Computed values

aqueous-phase rupture of the Si–O linkage by H3PO4 in gallium silicate modeled as the cluster Si(OH)3-OGa(OH)2(H2O), plus 3 explicit H2O, etchant conc. 1 M, proceeding associatively | LC-ωPBE-D3(BJ)/SMD//B3LYP-D4 (remark: this method missed its lab check; the change with temperature is unreliable; the metal has fewer neighbors than in many solids, so may react far more easily than its film; the metal may hold too few waters; forms with a further bridge, which can be much lower, were left out) | log10 of the Eyring rate constant per bond (s⁻¹) at 80 °C and 1 M etchant 4.4 | log10 of the Eyring rate constant per bond (s⁻¹) at 160 °C and 1 M etchant 3.7
H in the core of the Σ13 (320)[001] STGB in FCC Cu, interstitial site, solute coverage 1.45 atoms/nm² | PBEsol + Landauer transport (remark: the same calculation in r2SCAN missed its lab check on pure metals' clean boundaries; may not be converged) | ΔRA relative to the clean boundary 0.015 fΩ m² | resistance-area product 0.131 fΩ m² | electron reflection coefficient R (mean) 13.3 % | ballistic Landauer conductance per unit area 1.012 ×10¹⁵ S/m²
the gas-phase reaction ZnCl(NHEt) → ZnCl + NHEt | a collision-limit estimate on ωB97M-V//PBE0-D3(BJ) (remark: not checked against measurements) | log10(k∞,max/s⁻¹) at 200 °C -16.1 | log10(k∞,max/s⁻¹) at 300 °C -10.1 | log10(k∞,max/s⁻¹) at 400 °C -5.9
pristine TiC(100), MoF6 adsorbed, at a gas pressure of 10 Pa, in a 1.21 nm² simulation cell | transition-state theory on optB88-vdW//r²SCAN+rVV10 (remark: not checked against measurements) | log10 of the equilibrium fractional coverage by the intact molecule at 250 °C, ignoring reactions 0.0